Computed values

We ran DFT-r2SCAN on Sr$_3$TiGe$_2$O$_9$ (P$\bar{3}$m1, No. 164) and found that its distance to the convex hull is 31 meV/atom, its crystal binding energy relative to isolated atoms is 5.69 eV/atom and its density ρ is 5.88 g/cm³.

We ran DFT-r2SCAN on Sr$_2$MgPt$_3$Ge$_4$ (strontium magnesium platinum germanide) (P$\bar{4}$m2, No. 115) and found that its N(E$_F$) is 0.44 per eV per atom.

When Mg8Pd2Pt (C2/m) is calculated with DFT-r2SCAN, the DOS(E$_F$) (with SOC) is 0.32 per eV per atom.

We ran DFT-r2SCAN on intermetallic GdCo$_2$In (Pmma, No. 51) and found that its logarithmic volume derivative of the magnetic moment is 0.24 and its hydrostatic bulk modulus is 91.6 GPa.

We ran DFT-r2SCAN on MgPdTe (magnesium palladium telluride) (C2, No. 5) and found that its formation energy from the elements is -0.70 eV/atom.

When intermetallic HfCrAl$_5$ (P4/mmm, No. 123) is calculated with DFT-r2SCAN, the V$_{zz}$ at the Hf nucleus is -11.8 ×10²¹ V/m², the Hf quadrupolar asymmetry parameter η$_Q$ is 0.00, the absolute value of the nuclear quadrupole coupling constant of hafnium is 959 MHz, the maximum hafnium nuclear quadrupole resonance (NQR) frequency is 206 MHz, the V$_{zz}$ at the Cr nucleus is -0.48 ×10²¹ V/m² and the Cr quadrupolar asymmetry parameter η$_Q$ is 0.00.

When Sc3Cu4Ge4 (Immm) is calculated with DFT-r2SCAN, the bulk modulus K is 118 GPa.

When CaHfPt2As2 (P63/mmc) is calculated with DFT-r2SCAN, the formation energy from the elements is -1.10 eV/atom.